Computed values

Crystal  Method  Remark  Result
PtSe$_{2}$(0001)/Bi$_{2}$O$_{2}$S(110) stack  r2SCAN+rVV10  -  minimum interfacial distance 3.32 Å; interface dipole 0.33 eV
TaAs$_{2}$(20-1)/ScPd$_{3}$(110) stack  r2SCAN+rVV10  -  work of interfacial separation 2.74 J m⁻²; minimum interfacial distance 2.32 Å; Φ(film) − Φ(substrate) 0.89 eV
InGaAs$_{2}$(112) [zincblende (110)]/CdGeAs$_{2}$(110) stack, lattice match 3  r2SCAN+rVV10  -  work of separation (WoS) 1.40 J m⁻²; minimum distance across the interface 2.43 Å; interface dipole -0.03 eV
amorphous SiO$_{2}$/largely crystalline HfO$_{2}$ with an oxide layer whose cations are 50% Mg and 50% Y  r2SCAN  a learned potential made the glass  change in threshold voltage -0.422 V; Δt (thickness added to the stack) 2.022 Å; formation energy E$_{f}$ per cation (crystalline oxide reference) 0.022 eV